Simulation summary

According to HSE06 hybrid DFT, the (10-10) surface of Fe2PtNi (R-3m) (6.8 Å film) has a DOS within ~0.2 eV of E$_{F}$ of 0.314 states/eV per atom, a spin polarisation near the Fermi level of -22.09 % and a highest spin magnetic moment among all atomic sites of 3.431 μ_B.
At the HSEsol level, NbAuS$_{3}$ (Cmcm) shows a DOS within ~0.4 eV of E$_{F}$ of 0.025 states/eV per atom.
According to rVV10, a neutral vacancy on the N sublattice (next to 2 S) in VS$_{2}$N$_{3}$Cl$_{2}$ (P$\bar{1}$) (supercell of 32 atoms) has a calculated maximum gap around the Fermi energy of 0.389 eV and a calculated E$_{LUMO}$ − E$_{HOMO}$ of 0.389 eV.
At the HSE06 hybrid DFT level, ordered Hf$_{1.5}$Zr$_{0.5}$BiP (P3m1) shows a DOS within ~0.2 eV of E$_{F}$ of 0.214 states/eV per atom.
According to r2SCAN meta-GGA, a Hf dopant on a Sb site in AuSbS$_{2}$ (P$\bar{1}$) (site fraction 1/8) (remark: doubtful: it includes the strain energy of another functional's geometry) has a substitution energy of -2.5 eV.
At the r2SCAN meta-GGA level, a thin film exposing the (0001) face of AgRu$_{2}$Y$_{4}$ (film thickness ~8 Å, plane indexed on the ordered lattice, La replacing the outermost Y atoms) shows a WF of 2.2 eV.
At the HSE06 hybrid DFT level, Sb substituting for Sn (site 3 of 3) in Sn3Ge5 (Cm) (1 in 12) (remark: doubtful: it includes the strain energy of another functional's geometry) shows a substitution energy of 0.5 eV.
According to r2SCAN meta-GGA, Cu$_{2}$Fe$_{4}$ScZr$_{5}$ (I4/mmm) has an enthalpy of mixing ΔH$_{mix}$ from the P4/mmm end members Sc$_{3}$Fe$_{2}$Cu and Zr$_{3}$Fe$_{2}$Cu of -7.966 meV atom⁻¹.
At the HSEsol level, a neutral vacancy on the Mg sublattice in Ir$_{3}$Mg (I4/mmm) (supercell of 32 atoms) shows a DOS within ~0.4 eV of E$_{F}$ of 0.548 states/eV per atom.
According to HSE06 hybrid DFT, Al$_{2}$Zn$_{2}$Ce (I4/mmm) has a DOS within ~0.4 eV of E$_{F}$ of 0.239 states/eV per atom, a spin polarisation near the Fermi level of -0.43 % and a highest spin magnetic moment among all atomic sites of 0.985 μ_B.
According to DFT (PBEsol), a neutral vacancy on the Zr sublattice (site 1 of 3) in Zn$_{4}$TaZr$_{5}$ (P4/mmm) (supercell of 40 atoms) has a DOS within ~0.4 eV of E$_{F}$ of 0.912 states/eV per atom.
At the r2SCAN meta-GGA level, the CuAuBa$_{2}$ (010) surface (Amm2) (4.5 Å thick film) shows a surface energy per unit area of 0.5 J m-2.
According to DFT-LDA, the (110) surface of Cu4As (I4/m) (8.2 Å film) has a WF of 5.3 eV.
According to rev-vdW-DF2, Hf substituting for La in La2Pt3Ga4Al (P-4m2) (1 in 8) has a DOS within ~0.4 eV of E$_{F}$ of 0.534 states/eV per atom.
According to PET-MAD-S 1.6 (machine-learned potential), ordered Rb$_{0.5}$Na$_{0.5}$PbAs (Cm) has a Voigt–Reuss–Hill shear modulus of 14.20 GPa, a modulus of elasticity (Hill average) of 35.47 GPa, a Poisson's ratio (Voigt–Reuss–Hill average) of 0.249, a longitudinal sound velocity v$_{l}$ (polycrystalline) of 2.693 km/s, a polycrystalline transverse sound velocity of 1.556 km/s and a Debye characteristic temperature from elastic data of 162.4 K.
At the HSE06 hybrid DFT level, Sn$_{2}$Ni$_{2}$ScLa (P$\bar{3}$m1) shows an elastic constant C$_{33}$ of 140.6 GPa, an elastic constant C$_{44}$ of 49.12 GPa and a Poisson's ratio (Voigt–Reuss–Hill average) of 0.269.